{"formula": "Co6Si5Ti", "sg": "No. 65", "case": "3 GPa", "xc": "PBEsol", "V/N [Å^3/atom]": 10.6}
{"formula": "AuBaP", "sg": "No. 119", "xc": "PET-OMat-S (machine-learned potential)", "remark": "without LO-TO splitting", "top zone-centre optical mode [cm^-1]": 305}
{"formula": "AuBr3", "sg": "No. 14", "case": "constrained to the AuCl3 lattice", "xc": "rev-vdW-DF2", "avg. NN distance rNN [Å]": 2.453, "average Br-site bond length (first coordination sphere) [Å]": 2.470}
{"formula": "TaCo5Zn4", "sg": "P4/mmm", "case": "on the lattice of TaPd5Zn4", "xc": "r2SCAN+rVV10", "density of electronic states g(E) within roughly 0.2 eV on either side of the Fermi level [states/eV per atom]": 0.585, "spin polarization ratio near the Fermi energy [%]": -18.44, "maximum local spin moment [Bohr magnetons]": 1.734}
{"formula": "InGa4AlAs6", "sg": "Pmm2", "xc": "GFN1-xTB (tight binding)", "V/N [Å^3/atom]": 23.8}
{"formula": "BrCl5Cs2Ru", "sg": "No. 107", "case": "-0.75% [100] uniaxial strain", "xc": "PBEsol+DMFT", "max. long-lived d moment (PM state) [Bohr magnetons]": 1.750, "max. instantaneous d moment [Bohr magnetons]": 2.132}
{"formula": "AgCu3Ge2S4Se2", "sg": "No. 1", "xc": "r²SCAN", "conduction-band effective mass [mₑ]": 0.11}
{"formula": "Li3O4V", "sg": "No. 217", "xc": "HSE06", "theoretical density [g/cm3]": 3.379, "avg. NN distance rNN [Å]": 1.876, "unit cell dimension a [Å]": 8.112, "mean bond length between the V site and its 3 nearest neighbours [Å]": 1.727}
{"formula": "Nb", "case": "under +1.8% shear between [110] and [001]", "xc": "HSE06", "density of electronic states g(E) within roughly 0.2 eV on either side of the Fermi level [states/eV per atom]": 1.246, "average Fermi velocity [10⁵ m/s]": 6.720}
{"formula": "CuPdTi4", "sg": "No. 65", "xc": "PET-OMat-S (machine-learned potential)", "heat of formation [eV per atom]": -0.27}
{"formula": "Pb2TiZn", "sg": "No. 123", "xc": "PBEsol", "remark": "doubtful", "average Fermi velocity [10⁵ m/s]": 4.789}
{"formula": "Ca2ZrSnS6", "sg": "P21/c", "case": "-0.8% biaxial strain in the (001) plane", "xc": "r²SCAN", "reciprocal of the direction-averaged inverse hole effective mass [mₑ]": 0.647, "E_strained − E_unstrained [meV per atom]": 1.418, "average in-plane normal stress (+ tensile, − compressive) [GPa]": -1.200}
{"formula": "TaW2B4", "sg": "Immm", "case": "+1.12% shear strain between [100] and [010]", "xc": "r²SCAN", "remark": "doubtful: the differences between the cells may be largely numerical noise or rounding", "reflectance (589 nm) [%]": 68.54, "real refractive index (589 nm)": 2.760, "extinction coefficient at 589 nm": 4.577, "real refractive index (193 nm)": 2.175, "extinction coefficient at 193 nm": 2.277}
{"formula": "AlAu2InTi2", "sg": "No. 115", "xc": "HSE06", "theoretical density [g/cm3]": 8.954, "avg. NN distance rNN [Å]": 2.652, "unit cell dimension a [Å]": 4.356, "cell parameter along the c axis [Å]": 6.173, "mean bond length between the In site and its 10 nearest neighbours [Å]": 2.939}
{"formula": "F2GeH3NOS", "sg": "No. 2", "case": "0.5 GPa", "xc": "HSE06+D3", "remark": "doubtful", "conduction-band effective mass [mₑ]": 0.76}
{"formula": "Ge3Si8Sn9", "sg": "No. 5", "xc": "BEEF-vdW", "heat of formation [eV per atom]": 0.15}